Calculated properties

Compound	Symmetry	System	Theory	Result
SrFeCO2	P4/mmm	+1.5% uniaxial strain along [001], other dimensions held	r2SCAN+rVV10	net magnetization 0.4 μB/atom
B4 Co1 Fe2 Pt1	No. 6	-	PBEsol	ΔHf -0.3 eV per atom
W2Mo2S3Te5	Pm	+1.5% uniaxial strain along [100], other dimensions held	PBE+D3(BJ)	directional harmonic mean hole mass ⟨1/mh*⟩⁻¹ 1.854 m_0; E_strained − E_unstrained 2.224 meV per atom; σ_uniaxial (tensile > 0) 2.327 GPa
Li1 Pd1	No. 187	+3% biaxial strain parallel to (10-10)	PET-OMAD-S (machine-learned potential)	frequency of the lowest Γ-point optical mode (negative values denote imaginary frequencies) 132.0 cm^-1
N2 Si1 Zn1	No. 156	-	PBE	conduction-band effective mass 0.21 m_0
Bi1 I1 O2 Sr1	No. 63	+0.5% biaxial strain parallel to (010)	PBE	E_strained − E_unstrained 0.395 meV per atom; ⟨σ∥⟩ (tension positive) 0.523 GPa
ordered In0.25Al0.75Sb	No. 38	-	PBE	computed minimum vertical band gap 0.675 eV
F6 K2 Ti1	No. 164	[11-20]–[1-100] shear strain: +4.5%	r²SCAN	E_strained − E_unstrained 1.900 meV per atom; shear stress 0.944 GPa
S1 Se1 Sn1	-	2D form, +2.25% in-plane uniaxial strain perpendicular to the shortest lattice vector	MS2	computed minimum vertical band gap 1.285 eV
C4 Hf5 V1	No. 164	-	PBE	density of states within about 0.2 eV of the Fermi energy 0.311 states/eV per atom
ordered AgAsS1.5Te1.5	No. 8	-	PBE	density of states within about 0.2 eV of the Fermi energy 0.357 states/eV per atom
ScGaN2	R-3m	on the lattice of ScAlN2	PBEsol	computed band-gap energy 1.3 eV